Calculated properties

Compound, System, Method, Remark, Result
amorphous TiO₂ with 4.1 OH/nm², "reaction C4H10O3P* + H2O → BuPO3H2 + OH* at a full inhibitor layer of butylphosphonic acid (bound by BuPO3H2 + OH* → PC4H10O3* + H2O; 3.4 per nm²), supercell area of 1.46 nm²", r2SCAN+rVV10, one patch of a glass that a learned potential made, final-state (FS) bond length of the new O–Ti bond 1.89 Å
low quartz (silicon(IV) oxide), "C substitutional on Si adjacent to a P substitutional on Si, q = +1", r2SCAN, -, Bader charge of one O atom 0.8 Å from the defect center -1.47 e; Bader charge of one O atom 2.0 Å from the defect center -1.36 e; average net Bader charge of 2 oxygen atoms at a distance of 2.4 Å from the defect centre -1.37 e; Bader charge of one O atom 2.5 Å from the defect center -1.59 e; Bader charge of one O atom 2.9 Å from the defect center -1.58 e; Bader charge of one O atom 3.1 Å from the defect center -1.59 e
bare Mo(110) surface, "inhibitor layer of isopropanol (bound by iPrOH → C3H7O* + ½ H2), supercell area of 1.54 nm²", rev-vdW-DF2//r2SCAN+rVV10, r2SCAN+rVV10 missed its lab check on layers' densities and losses, coverage-dependent reaction energy per added molecule (0 to 0.7 molecules per nm²) -1.96 eV; coverage-dependent reaction energy per added molecule (0.7 to 1.3 molecules per nm²) -1.95 eV; coverage-dependent reaction energy per added molecule (1.3 to 2 molecules per nm²) -1.88 eV; coverage-dependent reaction energy per added molecule (2 to 2.6 molecules per nm²) -1.82 eV; coverage-dependent reaction energy per added molecule (2.6 to 3.3 molecules per nm²) -1.48 eV
gaseous RuH(CH2CHCH2)2(SiHCl2), -, ωB97X-D3(BJ), -, net dipole moment 4.88 D
c-elemental silicon, substitutional H impurity, HSE06, a charge may not be stable; this method missed its lab check, lowest stable defect charge state -2 e
gas-phase ion-pair formation e⁻ + SnCl2(NMe3) → SnCl(NMe3)⁺ + Cl⁻ + e⁻, -, r2SCAN-D4//ωB97X-D3(BJ), not checked against measurements, thermochemical threshold Eth(0 K) 6.59 eV
amorphous HfO₂ with 6.7 OH/nm², "HfCl4 adsorbed on a full inhibitor layer of ethanethiol (bound by EtSH + OH* → C2H5S* + H2O; 3.3 per nm²), lateral cell area 1.19 nm², under 10 Pa of gas", transition-state theory on r2SCAN+rVV10, not checked against measurements; one patch of a glass that a learned potential made; with estimated vibrations, "log₁₀ of the equilibrium fractional surface coverage of the undissociated molecule at 250 °C, reactions excluded -0.6"
"Sc/Ta co-substituted Pca2₁ HfO₂ (Sc on 12.5% of cation sites, Ta on 12.5% of cation sites)", "stress-free, single Hf₂₄Sc₄Ta₄O₆₄ special quasirandom structure, collective polarization reversal through the nonpolar tetragonal intermediate", PBEsol, not checked against measurements; the tetragonal structure is distorted, "energy barrier to polarisation reversal, ΔEb 78.3 meV per formula unit; relative energy of the reversed state (initial state = 0, dopants not redistributed) -0.4 meV per formula unit; half of the polarisation reversal 2P_s along the c-axis 55.1 μC/cm²"